HSEsol gives the Zr-Fe-Ir compound Zr₃Fe₂Ir in P4/mmm, No. 123 a near-Fermi-level density of states (DOS, window half-width ≈ 0.4 eV) of 0.505 states/eV per atom, a spin polarization near the Fermi level of -10.74 % and a maximum local spin moment of 2.623 Bohr magnetons.
r²SCAN predicts that the Mg-Ga compound Mg₈Ga in I4/mmm, No. 139 has a near-Fermi-level density of states (DOS, window half-width ≈ 0.4 eV) of 0.366 states/eV per atom.
optB88-vdW predicts that calcium iridate in Cmcm, No. 63 has a near-Fermi-level density of states (DOS, window half-width ≈ 0.4 eV) of 0.529 states/eV per atom.
HSE06 gives a neutral Ir monovacancy in iridium bismuth oxide IrBiO₄ in P1̄, No. 2 (36-atom cell) a near-Fermi-level density of states (DOS, window half-width ≈ 0.4 eV) of 0.248 states/eV per atom.
HSE06 predicts that a Sb dopant on a Ge site (8-fold site) in calcium scandium palladium germanide Ca₂ScPd₄Ge₃ in P4̄m2, No. 115 (16.7% Sb) has a near-Fermi-level density of states (DOS, window half-width ≈ 0.4 eV) of 0.387 states/eV per atom.
BEEF-vdW gives the zirconium niobium titanium silicide ZrNbTi₆Si₈ in P2/m, No. 10 a near-Fermi-level density of states (DOS, window half-width ≈ 0.4 eV) of 0.614 states/eV per atom.
rVV10 gives a neutral Pt-on-Se antisite (site 2 of 3) in Pt3TeS2Se3 in P3m1 (36-atom cell) a near-Fermi-level density of states (DOS, window half-width ≈ 0.4 eV) of 0.304 states/eV per atom.
r²SCAN predicts that a Li dopant on an Ag site in La-Ag-Sn compound La₅AgSn₂ in I4/mmm, No. 139 (1 in 4) has a near-Fermi-level density of states (DOS, window half-width ≈ 0.4 eV) of 1.013 states/eV per atom.